| crystal | symmetry | system | functional | result | lab value |
|---|---|---|---|---|---|
| InGaSSe2 | Cc | - | HSE06 | theoretical lowest direct bandgap 2.458 eV | - |
| cubic PoO2 | Fm-3m | +1% biaxial strain in the (001) plane | HISS+SOC | theoretical lowest direct bandgap 4.226 eV; E(ε) − E(0) 3.527 meV per atom; avg. in-plane stress (+ = tension) 4.229 GPa | - |
| SiC | I212121 | +0.5% biaxial strain in the (001) plane | HSE06 | theoretical lowest direct bandgap 0.166 eV | unstrained SiC (3C, F-43m): smallest direct gap = 6.0 eV (298 K) |
| rhombohedral Tl3SbSe3 | R3m | - | TPSSh | theoretical lowest direct bandgap 1.387 eV | - |
| Bi4S3SeTe2 | R3m | - | LDA | theoretical lowest direct bandgap 0.353 eV | - |
| rhombohedral ZrSn3S7Se | R3m | on the lattice of TiSn3S7Se | optB88-vdW | theoretical lowest direct bandgap 0.502 eV | - |
| GeSnO3 | R-3c | - | LDA | theoretical lowest direct bandgap 2.424 eV | - |
| Li2BaCaSb2 | P-3m1 | - | HSE06 | theoretical lowest direct bandgap 1.303 eV | - |
| monoclinic K2NaH2F | Cm | +2.4% biaxial strain in the (001) plane, other dimensions held | GW (G₀W₀@r²SCAN) | theoretical lowest direct bandgap 6.262 eV | - |
| rhombohedral ordered AlP0.6As0.2Sb0.2 | R3m | - | HSE06 | theoretical lowest direct bandgap 1.464 eV; reciprocal of the direction-averaged inverse hole effective mass 0.288 m0 | - |
| rhombohedral Cs2SnHgBr6 | R-3 | - | GW (G₀W₀@HSE06) | theoretical lowest direct bandgap 2.303 eV | - |
| tetragonal LiCaP | P4/nmm | - | HSE06 | theoretical lowest direct bandgap 1.904 eV | - |
| rhombohedral ordered AlTe0.5Se0.5 | R3m | - | GW (G₀W₀@r²SCAN) | theoretical lowest direct bandgap 2.523 eV | - |
| tetragonal ordered CuIn0.5Ga0.5S2 | I-4 | +1.8% shear strain between [001] and [110] | r2SCAN | theoretical lowest direct bandgap 0.781 eV | - |
| orthorhombic Cs2TiSe3 | Cmcm | -1% biaxial strain in the (010) plane | RS-DDH | theoretical lowest direct bandgap 2.170 eV | - |
| orthorhombic ordered CsMg0.5Zn0.5As0.75P0.25 | Fmm2 | - | HSE06 | theoretical lowest direct bandgap 1.246 eV; reciprocal of the direction-averaged inverse hole effective mass 0.564 m0 | - |
| trigonal SnGe5Se5Te | P3m1 | at 0.5 GPa | r²SCAN+SOC | theoretical lowest direct bandgap 0.564 eV | - |
| rhombohedral HfSeH2 | R3m | - | PBEsol | theoretical lowest direct bandgap 0.434 eV | - |
| K4InI3Br2 | C2/m | - | HSE06 | theoretical lowest direct bandgap 3.373 eV | - |
| cubic SrHfF6 | Fm-3m | started as R-3 | rev-vdW-DF2 | theoretical lowest direct bandgap 6.974 eV | - |
| rhombohedral ordered Hg0.2Zn0.8Te | R3m | -1.5% uniaxial strain along [1-100] | HSE06 | theoretical lowest direct bandgap 1.226 eV; E(ε) − E(0) 1.252 meV per atom; uniaxial stress σ (positive in tension) -0.876 GPa | - |
| Cs3SbS3 | R3m | - | HSE06 | theoretical lowest direct bandgap 3.492 eV | - |
| ZnHfF6 | R-3 | - | HSE06 | theoretical lowest direct bandgap 9.168 eV | - |
| orthorhombic BAl3P3Sb | Amm2 | - | SOGGA | theoretical lowest direct bandgap 0.690 eV | - |